Computed values

Compound	Space group	Case	Method	Computed bandgap energy [eV]	experiment
HfPt2S2Se4	P3m1, No. 156	at 0.5 GPa	HSE12s	0.62	-
intermetallic MnIr2Sn	Fm-3m, No. 225	on the lattice of MnIr2Ga	AM05	0.00	-
AlB2	P6/mmm	+3.6% shear strain between [11-20] and [1-100]	rMS-RPBEl	0.00	-
HfTiGe2O8	I-4, No. 82	+1.6% biaxial strain in the (001) plane, other dimensions held	WC	2.50	-
Co3Ni3Cu	Cm	-	HSE12s	0.00	-
orpiment (arsenic(III) sulfide)	-	+2% biaxial strain in the (010) plane, other dimensions held	r2SCAN0	3.67	unstrained As2S3 (monoclinic, P21/c): band gap = 2.6 eV
Sn3MoSe2Te6	P3m1, No. 156	-	HSE06 hybrid DFT	0.00	-
Hg2Be2SeTe3	P3m1, No. 156	+2.4% biaxial strain in the (10-10) plane, other dimensions held	r2SCAN meta-GGA	0.00	-
strontium cadmium bromide SrCd2Br6	C2/m, No. 12	-	DFT-LDA	2.44	-
GaBP2	P3m1	-1.6% biaxial strain in the (11-20) plane	HSE06 hybrid DFT	0.53	-
intermetallic FePt2Ni	P4/mmm, No. 123	-	r2SCAN+SOC	0.00	-
ScAgGe2	P4/nmm	-	r2SCAN meta-GGA	0.00	-
BaYPdNiO5	P4mm, No. 99	at 7.5 GPa	DFT (PBEsol)	0.00	-
ordered Zr0.75Ti0.25O2	P-43m, No. 215	+2.4% biaxial strain in the (001) plane	DD-r2SCANH	5.42	-
CH4N2Se	Pnma	on the lattice of CH4N2S	rVV10	2.61	-
intermetallic MnNi6	C2/m, No. 12	on the lattice of MnFe6	HISS	0.00	-